Simulation summary

Compound & Symmetry & System & Theory & Remark & Result \\
\hline
CaPt2O4 & P42/mmc & - & r²SCAN & - & cell parameter a 5.698 Å; c-axis lattice parameter 5.679 Å \\
rhombohedral WRu$_3$Ge$_4$ & R3, rhombohedral & - & AM05 & - & density of states within about 0.4 eV of the Fermi energy 0.623 states/eV per atom \\
tetragonal V$_2$Co$_2$Au(100) surface & P4/mbm, tetragonal & t$_{film}$ = 6.8 Å & PBEsol & - & spin polarization near the Fermi level 23.47 %; largest atomic spin magnetic moment 0.723 μ_B \\
monoclinic Rb$_3$KAu$_2$Sb$_2$ & Pm, monoclinic & V$_{\mathrm{K}}^{×}$ center, calculated in a cell of 32 atoms & PBEsol & doubtful & total magnetic moment per cell 0.268 μ_B; largest atomic spin magnetic moment 0.040 μ_B \\
orthorhombic Mg$_5$Sb(100) surface & Cmmm, orthorhombic & t$_{film}$ = 11.1 Å & PBEsol & - & density of states within about 0.2 eV of the Fermi energy 0.425 states/eV per atom \\
orthorhombic SrHN(110) surface & Cmcm, orthorhombic & t$_{film}$ = 12.0 Å & r²SCAN & - & electron affinity χ 1.4 eV \\
tetragonal ScAgTe$_2$ & P-42$_1$m, tetragonal & V$_{\mathrm{Te}}^{×}$ center, 32-atom supercell, referenced to the pure elements & r2SCAN+D3(BJ) & - & defect formation enthalpy ΔH$_f$ 2.6 eV \\
monoclinic YTiCu$_3$Pd$_3$ & Pm, monoclinic & - & SevenNet-l3i5 (machine-learned potential) & - & compression modulus 121 GPa \\